Computed values

crystal & symmetry & case & method & remark & result \\
\hline
InP & F-43m & interstitial O at the P core of the 30° Shockley partial, Burgers vector 1/6⟨112⟩, line along ⟨110⟩, glide plane (111), core structure: glide set, with its core atoms paired along the line, one defect per 16.7 Å of line & HSE06 on r2SCAN geometries & not checked against measurements & most stable charge state (at the core, Fermi level at mid-gap) 0.00 e; most stable charge state (in the bulk, Fermi level at mid-gap) 0.00 e; transition level above the bulk valence band (0/-2, at the core) 1.10 eV \\
tetragonal iridium(IV) oxide & #136 & beryllium diffusion via vacancies, substituting for Ir, as a complex with a vacant Ir site & PBEsol on r2SCAN geometries & not checked against measurements; a structure wasn't relaxed in its final electronic state & solute-vacancy binding energy (positive if they attract) -0.01 eV \\
wurtzite GaN & P63mc & Li on Ga's site next to interstitial H, charge 0, spin 1/2, about Cs symmetry, nucleus: Ga with 4 N at 1.94 to 1.95 Å, 4.76 Å from the atom with the most spin, mean of 2 alike & HSE & - & quadrupole coupling eQVzz/h of ⁶⁹Ga -3.53 MHz; field-gradient asymmetry η 0.89; net spin on the atom (in its Voronoi cell) 0.002 electrons; net p spin on the atom (in its PAW sphere) 0.003 electrons; net d spin on the atom (in its PAW sphere) 0.001 electrons \\
reaction [HfF3(H2O)5]⁺ + F⁻ ⇌ [HfF4(H2O)4] + H2O in aqueous solution & - & - & ωB97M-V/SMD//B3LYP-D4 with 12 explicit outer waters plus a DLPNO-CCSD(T) correction found without them & the same calculation in ωB97M-V/SMD missed its lab check; the method's mean absolute error on like measurements is 2.3 log units & log10 of the binding constant at 25 °C 5.6 \\
single O2 molecule on a free-standing h-BN monolayer containing a ten-atom hole of two fused rings, with one H on each of its 8 rim atoms & - & transition state for passage through the defect, whose two faces differ after relaxation, one taken as the upper & r2SCAN+rVV10 & the molecule can also react with the sheet & widening of the opening (mean in-plane move of the nearest atoms away from the guest) 0.08 Å; largest displacement of an atom of the sheet 0.94 Å; deformation energy of the sheet 0.09 eV; net spin moment 2 μB \\
unsupported ultrathin film of rutile-phase TiO2 (P42/mnm) consisting of 6 cation planes parallel to (110) & - & 2×1 lateral cell (38 Å²), no adsorbates, 1 substitutional Al at Ti sites and 1 H_i, dopants in the subsurface cation layer & r2SCAN+rVV10 & not checked against measurements; the k-mesh can miss a band edge & ionisation energy (face near the dopants) 7.71 eV; ionisation energy (far face) 7.63 eV; electron affinity (face near the dopants) 5.36 eV; electron affinity (far face) 5.27 eV; calculated band gap (counting any surface states) 2.36 eV \\
unsupported ultrathin film of rutile-phase SnO2 (P42/mnm) consisting of 10 cation planes parallel to (001) & - & HF uptake: 1 per 23 Å² per face & LDA on r2SCAN+rVV10 geometries & not checked against measurements & surface energy (mean of both faces, relative to the crystal and free HF at 0 K) 0.55 J/m²; energy relative to the bulk rutile (P42/mnm) phase and free HF at 0 K 155.3 meV per cation; energy change from the bare film (per HF taken up, negative if favorable) -2.368 eV \\
non-crystalline SiO2 carrying 4.1 Si-CH3 terminations per nm² of surface & - & F atom (bonded to Si of the surface) of adsorbed atomic F, adsorbed at a surface density of 0.69 × 10¹⁴ per cm² & HSE06 ΔSCF on r2SCAN+rVV10 geometries & not checked against measurements; one small patch, and a learned potential made the glass; at best metastable, as a reacted form is lower & core-level F 1s binding-energy shift (relative to F bonded to H in gaseous HF) -3.62 eV \\
a-InZnO (In:Zn = 1:3) & - & Zn atom (bonded to 4 O; 3.92 Å from the defect) at an O vacancy with one H 2.1 Å away (charge -1; as H on metal; the missing O was bonded to 2 In and 2 Zn; the metals nearest to the vacant site are Zn at 1.7 Å, In at 2.0 Å, Zn at 2.3 Å, In at 2.6 Å and Zn at 2.6 Å) & r²SCAN & not checked against measurements; a learned potential made the glass; it may ionize in a larger cell; metals trap two of the electrons, and in HSE06 such forms are almost never as stable as charge +1; without the cell's charged background, about 0.2 eV higher per unit of positive charge; with the core hole its sign may differ & initial-state Zn 1s binding-energy shift (relative to its element's mean in the defect-free film) -0.24 eV; initial-state Zn 1s binding-energy shift (relative to the same atom without the defect) -0.04 eV \\
Sb on the Si site at the Pnma NiSi(010)/bilayer graphene coincidence interface & - & solute replacing Si at its most compressed site, area per solute 1.13 nm², 4:21 surface unit-cell matching, misorientation 12.6°, graphene ε = 2.4% / 1% & r2SCAN+rVV10 & not checked against measurements; an idealized interface, with no sites tried inside the graphene & segregation energy from a substitutional site in bulk NiSi (negative if bound) 0.02 eV \\
In-Ga-Zn oxide (amorphous, 1:2:1 metal atomic ratio) & - & O atom (neighbours Ga at 1.82 Å (which has 4 O), Ga at 1.85 Å (4 O), Zn at 1.97 Å (4 O)), pristine, quenched model 5, 1 eV broadening, energies calibrated against the measured ZnO peak & LAK with a full core hole on r2SCAN geometries & not checked against measurements; a learned potential made the glass & peak cross-section of the O K-edge absorption (1st of 3 peaks) 0.99 Mb; peak cross-section of the O K-edge absorption (2nd of 3 peaks) 0.92 Mb; peak cross-section of the O K-edge absorption (3rd of 3 peaks) 0.46 Mb \\
homogeneous gas reaction in which SiH2Br2 and BH3 swap ligands to yield SiH3Br and BH2Br & - & - & ωB97M-V//ωB97X-D3(BJ) & - & Eckart tunneling factor at the highest transition state (100 °C) 1; Eckart tunneling factor at the highest transition state (200 °C) 1; Eckart tunneling factor at the highest transition state (300 °C) 1; Eckart tunneling factor at the highest transition state (400 °C) 1 \\
GaF3(01-12) with one added GaF3 unit & - & ligand transfer F* + SiCl4 → Cl* + SiFCl3, which hands Cl to the added Ga atom (originally bonded to 6 F), 2.01 nm² cell & ωB97M-V//r2SCAN+rVV10 & not checked against measurements & adsorption energy before reaction (negative if bound) -0.67 eV; reaction energy (from the separated reactants to the adsorbed products, before desorption) -0.30 eV; reaction energy (from the separated reactants to the separated products, in the surface's lowest form found) -0.88 eV \\
gaseous Ru(tmm)Cl2(CO)2 & - & tmm: trimethylenemethane & PW6B95-D3(BJ)//ωB97X-D3(BJ) & a species has a lower, rearranged form & energy of the triplet relative to the singlet 75.1 kJ/mol \\
tetragonal zirconium(IV) silicate & #141 & La_Zr–V_O complex, charge state +1 & r²SCAN & - & Bader charge of O (mean over 4 atoms 3.3 Å from the defect's centre) -1.49 e; Bader charge of Si (one atom 3.4 Å from the defect's centre) 3.16 e; Bader charge of O (one atom 3.5 Å from the defect's centre) -1.53 e; Bader charge of O (one atom 4.9 Å from the defect's centre) -1.47 e; Bader charge of O (one atom 5.1 Å from the defect's centre) -1.61 e; Bader charge of Si (one atom 6.2 Å from the defect's centre) 3.19 e \\
unfunctionalized TiN(100) & - & ordered monolayer of the thiol C7H8S (R-SH → RS* + ½ H2, R = benzyl), coverage 3.74 molecules nm⁻², 1 per surface cell & optB88-vdW on rev-vdW-DF2 geometries & this kind of calculation missed its lab check; such changes were mostly too negative; noisy by about 0.05 eV & change in work function on coating 0.93 eV \\
3C-carborundum & #216 & Al_Si–P_Si complex, ground-state structure at each charge state q & DD-r2SCAN & not checked against measurements & lowest principal value of the elastic dipole (positive if it expands the crystal) (charge 0) 0.8 eV; middle principal value of the elastic dipole (positive if it expands the crystal) (charge 0) 1.3 eV; highest principal value of the elastic dipole (positive if it expands the crystal) (charge 0) 1.9 eV \\
gallium vacancy near the interface of SiO2 with the two polar faces of GaN & - & in GaN, 3.9 Å from interface 2 (GaN (000-1), N face, against SiO2), 4 N neighbours & HISS & one site in one model; the same calculation in HSE06 missed its lab check & transition level above valence band of GaN (0/-1) 1.69 eV; transition level above valence band of GaN (-1/-2) 2.20 eV \\
reconstructed clean β-Ga2O3(010) surface after adsorption of 10.2 HCl molecules per nm² & - & 1.37 nm² slab cell & HSE06//r2SCAN+rVV10 & a rebuilt layer, which a real surface needn't reach & highest occupied level of the slab's upper half (relative to vacuum) -9.08 eV; lowest unoccupied level of the slab's upper half (relative to vacuum) -4.00 eV \\
one N atom on free-standing graphene with a divacancy whose 4 rim atoms each carry one H & - & translocation transition state & r2SCAN+rVV10 & - & distance from the sheet's mid-plane 1.05 Å; Bader charge of N -0.72 e; magnetic moment in the PAW sphere of N 0.07 μB; shortest distance from the guest N to the sheet's H 1.26 Å; shortest distance from the guest N to the sheet's C 1.44 Å; largest displacement of an atom of the sheet 0.48 Å \\
a-InGaZnO4 with OH coverage of 6.9 nm⁻² & - & N atom (bonded to 2 C and Hf; N-C 1.45 Å, N-Hf 2.08 Å) of intact adsorbed Hf(NEtMe)4, adsorbed at a surface density of 0.43 × 10¹⁴ per cm² & HSE06 ΔSCF on r2SCAN+rVV10 geometries & its lab check passed, but had no case like this; one small patch, and a learned potential made the glass; the surface is metastable, as it has a lower form; at best metastable, as a reacted form is lower & core-level N 1s binding energy (from the vacuum level of the adsorbate-free surface, calibrated to one measured line) 402.27 eV \\
amorphous In-Ga-Zn oxide (In:Ga:Zn = 1:1:2) & - & O atom (bonded to 2 In and 1 Zn; 2.88 Å from the defect) at two interstitial H from a split H2 (charge 0; as one H on metal and a hydroxyl; the metals nearest to either H are Zn at 1.6 Å, Zn at 2.5 Å, In at 2.6 Å, In at 2.6 Å and In at 2.8 Å) & r²SCAN & such values missed their lab check; a learned potential made the glass & quadrupole coupling C_Q of ¹⁷O 6.17 MHz; field-gradient asymmetry η 0.25 \\
Hf at the Mo/TaN coincidence phase boundary, (110) plane of Mo against the Ta-terminated (0001) plane of WC-type TaN & - & Γ = 1/1.05 atoms/nm², 15:14 interface supercell, twisted by 0.4°, TaN lattice strained 1.4% and -0.7% & r²SCAN & not checked against measurements; an idealized interface, with no sites tried inside the TaN; the host has moments that may be an artifact & free-surface segregation energy from a substitutional site in bulk Mo (negative if bound) (solute on the TaN fracture surface) 0.56 eV \\
Cl-terminated Si0.5Ge0.5(100)-(2×1) with one Cl per dimer atom & - & etch step (*Ge)2SiCl2 + H(g) → (*Ge)SiHCl2 + *Ge• (H• breaking the Si-Ge back bond, from the Si side; once the site has reacted with 1 Cl2), site starting with two Si–Cl bonds (2.03, 2.09 Å) and two Si–Ge bonds (2.37, 2.43 Å) on one Si, rupture of the 2.43 Å bond, 1.22 nm² per cell & HSE06-D3(BJ)//r2SCAN+rVV10 & includes the strain of a crowded layer; its k-points omit Γ, so the gap may be too wide; one random arrangement of the alloy & calculated gap of the thin slab with its surface states (before the step) 1.89 eV; highest occupied level of the slab (before the step, relative to vacuum) -6.58 eV; lowest unoccupied level of the slab (before the step, relative to vacuum) -4.69 eV; calculated gap of the thin slab with its surface states (with the products adsorbed) 0.94 eV \\
Ca/Nb co-substituted Pca2₁ ZrO2 (Ca on 3.12% of cation sites, Nb on 6.25% of cation sites) & - & fully relaxed, one Zr29Nb2CaO64 SQS, uniform switching through the tetragonal P4_2/nmc structure & GGA-PBEsol & not checked against measurements & energy of the reversed state relative to the start, with the dopants left in place -2.9 meV per formula unit; spontaneous polarization (half the charge switched along c) 54.6 μC/cm² \\
C on O's site with added F near the interface of amorphous SiO2 on amorphous InGaZnO4 & - & 5.4 Å into the amorphous InGaZnO4 from interface 1 & HSE & one site in one model; this method missed its lab check & isotropic O-17 hyperfine coupling of the atom with the most spin (charge state +4) -41.0 MHz \\
diantimony tritelluride & - & Sb knock-on, tetradymite-type (R-3m), 6-fold Te coordination of the PKA, 140 atoms, 0 K, r2SCAN+rVV10 lattice constants, PKA direction [-0.49 -0.51 1 -0.26] in four-index hexagonal notation, 24° from the nearest PKA→neighbour bond vector, passing 1.3 Å from the Te atom 2.9 Å along its path & r2SCAN molecular dynamics & not checked against measurements; from the kinematics of one head-on collision with a free atom & minimum Xe ion energy to give the threshold recoil (for any lasting damage) 12.5 eV; minimum electron energy to give the threshold recoil (for any lasting damage) 474 keV \\
In-Ga-Zn oxide (amorphous, 1:3:6 metal atomic ratio) & - & O atom (bonded to 1 In, 1 Ga and 1 Zn; 3.35 Å from the defect) at an O vacancy holding two H (charge +2; as one H on metal and a hydroxyl; the missing O was bonded to 3 In and 1 Zn; nearest metals In at 2.2 Å, In at 2.4 Å, Zn at 2.5 Å, In at 3.1 Å and In at 3.2 Å) & HSE06 on r2SCAN geometries & such values missed their lab check; a learned potential made the glass & quadrupole coupling C_Q of ¹⁷O 4.59 MHz \\
unfunctionalized RuAl(110) & - & ordered monolayer of the phosphonic acid C10H6F17O3P (R-PO(OH)2 → RPO3H* + ½ H2, R = 1H,1H,2H,2H-perfluorodecyl), coverage 2.66 molecules nm⁻², 1 per surface cell & rev-vdW-DF2 & this kind of calculation missed its lab check; r2SCAN+rVV10's magnetism here may be an artefact & monolayer thickness (from the uncoated surface's top atom to the molecules', not counting H) 12.5 Å \\
amorphous HfO2 & - & reaction Hf-O + H2S → Hf-SH + H-O of one molecule with one Hf-O bond, at one 2.08 Å bond picked for a low transition state and for a low product, with the attacked Hf bonded to 6 O, and the leaving O to 3 Hf at angles of 106° and 147° to the bond & rev-vdW-DF2 on r2SCAN+rVV10 geometries & not checked against measurements; a learned potential made the glass; other bonds change too; the search is unsure in glasses with a metal & energy of the molecule beside the bond before it reacts (relative to the free gas and the empty glass) 0.47 eV \\
Janus MoSSe homobilayer with atomic sequence S-Mo-Se-Se-Mo-S and stacking sequence AbA BcB from bottom to top & - & biaxially strained by +2%, stacking written from the bottom layer up, anion sites capitalized & LDA & not checked against measurements & calculated band gap 1.06 eV \\
a-Ta2O5 with OH coverage of 4.7 nm⁻² & - & Ti atom (in C9H21O3Ti; bonded to 3 O, and to 3 O of the surface) of the adsorbed product of the step O-H* + Ti(OiPr)4 → O-Ti(OiPr)3* + iPrOH, adsorbed at a surface density of 0.79 × 10¹⁴ per cm² & HSE06 ΔSCF on r2SCAN+rVV10 geometries & not checked against measurements; one small patch, and a learned potential made the glass; the surface is metastable, as it has a lower form; the product may have lower forms; less sure for a transition metal in a compound & core-level Ti 2p3/2 binding-energy shift (relative to Ti bonded to 4 O in gaseous Ti(OiPr)4) 0.15 eV \\